compound, space group, case, theory, calculated band gap [eV]
La2OsCuSi4, Amm2, -, vdW-DF-C09, 0.00
NbMo3Se6Te2, #156, (0001)-plane biaxial strain: +1.6%, HSE06+D3(BJ), 0.00
CdGeI4, #12, -, r2SCAN+rVV10, 2.19
Rh2Pd3Pt3, #21, -, OFR2, 0.00